Calculated properties

When tetragonal tin antimonide in P4/mmm is calculated with PBE, the density of states within about 0.2 eV of the Fermi level is 0.569 states/eV per atom.
We ran r²SCAN+rVV10 on a film with its surfaces parallel to the (10-10) planes of Ta2NbP3 (film thickness ca. 10 Å, Miller–Bravais indices {11-20} in the hexagonal parent, Mo substitution at the outermost Ta positions) and found that its density of states within about 0.2 eV of the Fermi level is 0.548 states/eV per atom.